First-principles data

(B3P4H16)(BF4) (P1), (011) slab
functional: r2SCAN+rVV10
surface energy: 0.18 J/m2

Cs4Te3S3 (P1), (100) surface
functional: r2SCAN+rVV10
surface energy: 0.26 J/m2

LiZn2Ge (Fm-3m), (331) slab
functional: DFT (r2SCAN)
remark: perhaps lowered by a distortion
surface energy: 0.07 J/m2

β-Ca3N2, (10-14) slab
functional: DFT (r2SCAN)
surface energy: 1.07 J/m2

BaTaO3 (Pm-3m), (221) slab
functional: r2SCAN+rVV10
surface energy: 1.59 J/m2

FeCo4Ni2CuB4 (Pm), (111) surface
functional: DFT (r2SCAN)
surface energy: 2.60 J/m2

MgGaSbSe (Pmm2), (010) slab
functional: r2SCAN+rVV10
surface energy: 0.52 J/m2

RbHg3Cd3GeAs3S12 (R3), (0001) slab
functional: r2SCAN+rVV10
surface energy: 0.53 J/m2